DFT results

[r2SCAN meta-GGA] tantalum in Im3̄m, #229, Se replacing Ta at the peak of the γ-surface path for a 1/2[11̄1] displacement on (110): Bader charge of Se (on the site nearest the fault plane) = -1.20 e, distance from Se to its nearest atom (on the site nearest the fault plane) = 2.741 Å, Bader charge of Se (far from the fault) = -1.12 e, distance from Se to its nearest atom (far from the fault) = 2.874 Å, relaxation volume (far from the fault) = -1.5 Å³
[r2SCAN on r2SCAN+rVV10 geometries] adsorbate-free Ir (111) facet, Se atom (bonded to 2 H, and to Ir of the surface) of intact adsorbed H2Se, coverage 0.98 per nm² (remark: at best metastable, as a reacted form is lower): Bader charge of Se (ground state) = 0.38 e, Bader charge of Se (with the core hole, counting its charge) = 0.21 e, adsorbate's gain of Bader electrons with the core hole (which overstates the charge transfer) = 0.73